Calculated properties

Si substituting for Ga (next to 1 N) in Ga3N2P (space group P3m1) (1 in 12) was studied in r²SCAN, where its cell length a equals 3.401 Å, its unit-cell edge length c equals 8.419 Å, its average distance from the impurity site to its closest neighbour equals 1.775 Å and its lattice volume change on a per-atom basis equals -0.059 %. Mn3Co8Si5 (space group Pm-3m) was studied in r²SCAN, where its cell length a equals 5.571 Å. Sn17FeIr18 (space group R3m) was studied in PBEsol, where its cell length a equals 11.88 Å and its unit-cell edge length c equals 16.77 Å. WB (space group C2/c) was studied in r²SCAN, where its cell length a equals 3.163 Å, its lattice parameter b equals 8.455 Å and its unit-cell edge length c equals 3.095 Å. Within r²SCAN, Ag substituting for Pt in BaPt4Ge12 (space group Im-3) (1 in 8) is found to have a cell length a of 8.744 Å, a mean dopant-site bond length (CN = 6) of 2.654 Å and a lattice volume change on a per-atom basis of 0.862 %. Ge(O) in lime (CaO) (x_Ge = 12.5%) was studied in r²SCAN, where its cell length a equals 4.982 Å, its mean dopant-site bond length (CN = 6) equals 2.650 Å and its lattice volume change on a per-atom basis equals 12.17 %. MnMg2Se3 (space group Imm2) was studied in HSE06 (remark: not the ground state), where its cell length a equals 4.209 Å, its lattice parameter b equals 12.60 Å, its unit-cell edge length c equals 5.936 Å, its ρ_calc equals 3.592 g/cm^3, its mean nearest-neighbor separation equals 2.570 Å and its shortest interatomic distance equals 2.567 Å. Within PBEsol, Al(Cr) in B1 CrN (x_Al = 25%) (remark: not the ground state) is found to have a cell length a of 4.090 Å, a mean dopant-site bond length (CN = 6) of 2.045 Å and a lattice volume change on a per-atom basis of 2.972 %. Within r²SCAN, Pb(Ag) in Ag2GeS3 (space group Cm) (sublattice concentration 1/12) is found to have a cell length a of 7.071 Å, a lattice parameter b of 11.80 Å, a unit-cell edge length c of 6.583 Å, a mean dopant-site bond length (CN = 4) of 2.863 Å and a lattice volume change on a per-atom basis of 2.261 %. Within r²SCAN, Co(Cu) (12-fold site) in Al6Cu7 (space group R-3m) (sublattice concentration 1/28) is found to have a cell length a of 4.860 Å, a unit-cell edge length c of 25.19 Å, a mean dopant-site bond length (CN = 12) of 2.557 Å and a lattice volume change on a per-atom basis of -0.385 %. Sn2Au2Sb (space group Cmc21) was studied in r²SCAN, where its cell length a equals 4.339 Å, its lattice parameter b equals 12.82 Å and its unit-cell edge length c equals 9.601 Å. Within r²SCAN, Al substituting for Ni in Ti3Ni (space group Imm2) (20% Al) is found to have a cell length a of 2.904 Å, a lattice parameter b of 8.975 Å, a unit-cell edge length c of 4.801 Å, a mean dopant-site bond length (CN = 6) of 2.653 Å and a lattice volume change on a per-atom basis of 1.699 %. Ti2PbCaO6 (space group Amm2) was studied in HSE06, where its cell length a equals 3.725 Å, its lattice parameter b equals 7.521 Å and its unit-cell edge length c equals 9.192 Å. In(Ti) in SnTi2O6 (space group P-31m) (sublattice concentration 1/6) was studied in r²SCAN, where its cell length a equals 5.089 Å, its unit-cell edge length c equals 4.439 Å, its mean dopant-site bond length (CN = 6) equals 2.115 Å and its lattice volume change on a per-atom basis equals 2.836 %. Cd substituting for Rh (site 2 of 2) in NbRh (space group Pmma) (16.7% Cd) was studied in r²SCAN, where its cell length a equals 13.76 Å, its lattice parameter b equals 2.852 Å, its unit-cell edge length c equals 4.917 Å, its mean dopant-site bond length (CN = 12) equals 2.879 Å and its lattice volume change on a per-atom basis equals 2.771 %. HfY2N3 (space group P-3m1) was studied in r²SCAN, where its cell length a equals 3.345 Å and its unit-cell edge length c equals 8.307 Å. Sb(Si) in wurtz-stannite Cu2MgSiSe4 (sublattice concentration 1/4) was studied in HSE06, where its cell length a equals 8.052 Å, its lattice parameter b equals 6.910 Å, its unit-cell edge length c equals 6.604 Å, its mean dopant-site bond length (CN = 4) equals 2.629 Å and its lattice volume change on a per-atom basis equals 2.977 %. Y(La) in Sn2In3IrLa3 (space group P-62m) (x_Y = 16.7%) was studied in r²SCAN, where its cell length a equals 7.747 Å, its unit-cell edge length c equals 4.577 Å, its mean dopant-site bond length (CN = 11) equals 3.390 Å and its lattice volume change on a per-atom basis equals -1.652 %. Within r²SCAN, Mg(Si) in Hf2Si (space group I4/mcm) (sublattice concentration 1/8) is found to have a cell length a of 6.599 Å, a unit-cell edge length c of 5.211 Å, a mean dopant-site bond length (CN = 10) of 2.832 Å and a lattice volume change on a per-atom basis of 2.050 %. Within r²SCAN, Ti substituting for Nb in Ba3FeNb2O9 (space group P-3m1) (1 in 6) is found to have a cell length a of 5.759 Å, a unit-cell edge length c of 7.069 Å, a mean dopant-site bond length (CN = 6) of 2.016 Å and a lattice volume change on a per-atom basis of -1.087 %. Within r²SCAN, Te substituting for Br in CsBrF6 (space group R-3m) (1 in 4) is found to have a cell length a of 5.748 Å, a unit-cell edge length c of 15.66 Å, a mean dopant-site bond length (CN = 6) of 1.957 Å and a lattice volume change on a per-atom basis of 1.349 %. Within PBEsol, PrIr2Ge2 (space group P4/nmm) is found to have a cell length a of 4.220 Å, a unit-cell edge length c of 10.04 Å, a ρ_calc of 12.46 g/cm^3, a mean nearest-neighbor separation of 2.597 Å and a shortest interatomic distance of 2.411 Å. In the lab, it shows a = 4.235, c = 10.057 Å (CaBe2Ge2 type). Within r²SCAN, GeTe3 (space group P4/mmm) is found to have a cell length a of 4.388 Å, a unit-cell edge length c of 6.207 Å, a ρ_calc of 6.328 g/cm^3, a mean nearest-neighbor separation of 3.103 Å and a mean interatomic distance between germanium and its 6 nearest neighbouring atoms of 3.103 Å. C(Se) in PdSe (space group P42/m) (sublattice concentration 1/16) was studied in r²SCAN, where its cell length a equals 6.726 Å, its unit-cell edge length c equals 6.956 Å, its mean dopant-site bond length (CN = 4) equals 1.995 Å and its lattice volume change on a per-atom basis equals -1.925 %.